Calculated properties

We ran ωB97M-V//ωB97X-D3(BJ) on the gas-phase oxidative addition Pt(CH3)2(CO) + CH3CH2I → Pt(C2H5)(CH3)2I(CO) (remark: this method missed its lab check on activation energies; backside and radical paths weren't searched) and found that its singlet TS enthalpy relative to isolated reactants (T = 298 K) is 35.1 kJ/mol. We ran harmonic transition-state theory on rev-vdW-DF2 on the reaction Si3H8* → SiH3SiH2SiH2* + H* on Si-terminated PtSi(011) (axes b < a < c) precovered with 5.1 F per nm² (periodic surface cell of 1.58 square nanometres) (remark: this method missed its lab check on clean surfaces' barriers; it may split as it lands) and found that its log10(k1/s⁻¹), forward step, T = 200 °C is 8.1, its log10(k1/s⁻¹), forward step, T = 300 °C is 8.8 and its log10(k1/s⁻¹), forward step, T = 400 °C is 9.2. When the reaction Mo((CH3)3CN)2(N(CH3)2)2* → Mo((CH3)3CN)(N(CH3)2)2* + (CH3)3CN* on Mo(321) precovered with 3.0 N(CH3)2 per nm² (periodic surface cell of 1.67 square nanometres) is calculated with r2SCAN+rVV10//rev-vdW-DF2 (remark: the same calculation in rev-vdW-DF2 missed its lab check on clean surfaces' barriers; the saddle has no imaginary mode on a rigid slab; any barrier to entering the layer is left out), the transition-state energy relative to the gas-phase reactant is -0.05 eV. When an O dangling bond (single Si back-bond) near SiO2 on Si(001), model no. 3 (5.3 Å into the amorphous SiO2 from interface 1, total charge 0, reaction: O-H + H′2 → O-H′ + HH′) is calculated with RPBE + transition-state theory with a kT/h prefactor (remark: one path at one site in one model; the products have a lower arrangement; the same calculation in HSE06 missed its lab check), the log10(k_rev/s⁻¹) with zero-point energy correction at 125 °C is -22.0 and the log10(k_rev/s⁻¹) with zero-point energy correction at 400 °C is -7.5. We ran hybrid DFT (HSE06) on V_O with 2 added H near the a-HfO2/a-InGa3Zn2O8 interface (in the amorphous InGa3Zn2O8, 0.7 Å away from interface 1) (remark: one site in one model; the passivant doesn't stay bonded at the defect) and found that its total spin magnetic moment (q = +3) is 1 Bohr magnetons and its Hirshfeld spin moment of the Ga atom carrying the most spin, charge state +3 is 0.34 Bohr magnetons. When the gas-phase ligand metathesis Co(acac)2 + BCl3 → Co(acac)Cl + BCl2OC(CH3)(CHC(CH3)(O)) (acac: acetylacetonate) is calculated with PBE0-D3(BJ)//ωB97X-D3(BJ) (remark: not checked against measurements), the transition-state enthalpy (298 K, quartet, step 1 of 2) relative to infinitely separated reactants is -24.6 kJ/mol. When a Si vacancy with added 3 H near the interface of pseudomorphic Si0.75Ge0.25 on Si(001) (within Si0.75Ge0.25, 3.4 Å from interface no. 1) is calculated with HISS (remark: one site in one model; not checked against measurements), the energy released on binding 3 free H atoms at constant charge +1 is 9.55 eV, the energy released on binding 3 free H atoms, EF = E_VBM of Si0.75Ge0.25 is 9.55 eV and the energy released on binding 3 free H atoms, EF = E_CBM of Si0.75Ge0.25 is 8.58 eV. When a Mg_i center in AlN (uncharged defects at 1E20/cm3, mean over crystal directions) is calculated with PBEsol (partly with r2SCAN force constants) + T-matrix and Boltzmann transport (remark: the same calculation in r2SCAN missed its lab check), the LTC at 300 K with a 20 nm boundary MFP is 21.2 W/mK, the LTC at 300 K with a 100 nm boundary MFP is 37.0 W/mK and the LTC at 300 K with a 1000 nm boundary MFP is 59.3 W/mK. We ran LAK on r2SCAN geometries on 4H-SiC (P63mc) with O on 1.56% of the Si sites (7.6×10²⁰ cm⁻³) (periodic array of neutral dopants, site beside 4 C (hexagonal), at the undoped r2SCAN lattice, site symmetry m, no spin-orbit coupling) (remark: not checked against measurements; another form is close in energy, and other methods may prefer it) and found that its computed average energy above EV of the second-lowest majority-spin defect band in the gap is 0.49 eV, its computed second-lowest majority-spin gap impurity band minimum relative to the VBM is 0.43 eV, its computed second-lowest majority-spin in-gap impurity band, top above E_VBM is 0.60 eV, its fractional occupancy of the second-lowest impurity band in the band gap, majority spin is 100 %, its localisation on O of the next-to-lowest majority-spin impurity band in the gap is 23 % and its weight of the second-lowest majority-spin in-gap impurity band on the atoms neighboring O is 43 %. When the dissociation of adsorbed SiH3CH3 into adsorbed CH3 and SiH3 on Ni/Si-terminated NiSi(010) (lattice parameters b < a < c) is calculated with rev-vdW-DF2 (remark: not checked against measurements; a pose with a barely broken bond is lower), the energy of reaction with all species adsorbed separately is -0.47 eV. We ran ωB97M-V/SMD//B3LYP-D4 on the third transition state in the aqueous cleavage of the Ge-Ge bond of Ge(GeH3)(OH)2-GeH3 (a cluster model of germanium) by HF2⁻ (3 further explicit waters, etchant at 1 mol/L, associative path; at this point: H transfer) and found that its IAO charge on the central Ge atom is 1.39 e and its IAO-derived partial atomic charge on the Ge being displaced is -0.19 e. When gaseous PH2I (name: iodophosphine) is calculated with binary-encounter-Bethe (BEB) theory on Hartree-Fock orbitals with an ωB97M-V threshold (remark: this method missed its lab check), the peak electron-impact total ionization cross section (TICS) is 9.76 Å².